We ran DFT-LDA on K2Na2TiTe4 in #21 (remark: doubtful) and found that its electron effective mass is 1.52 m₀. When VSnS2Se2 in #164 is calculated with DFT-LDA, the cell volume per atom is 20.1 Å^3/atom. When AuIn2 in #140 is calculated with r2SCAN meta-GGA (remark: without LO-TO splitting), the highest phonon wavenumber at q = 0 (without LO–TO splitting) is 145 cm⁻¹. When Rb2TeSOF4 in #8 is calculated with r2SCAN+D4, the total (electronic + ionic) dielectric constant is 7.0. When TeAsCl in P63mc is calculated with DD-r2SCANH, the calculated minimum direct band gap is 1.835 eV. When HfZrV2Si2 in #107 (in the HfZrNb2Si2 lattice) is calculated with HSE06 hybrid DFT (remark: without LO-TO splitting), the highest phonon wavenumber at q = 0 (without LO–TO splitting) is 332 cm⁻¹. We ran PET-MAD-S 1.6+D3(BJ) (machine-learned potential) on In3Ga5Se5S3 in P3m1 and found that its cell volume per atom is 25.0 Å^3/atom. We ran optB86b-vdW on HgSnAs2 in #122 (remark: doubtful: it includes the strain energy of another functional's geometry) and found that its E_form is 0.04 eV atom⁻¹.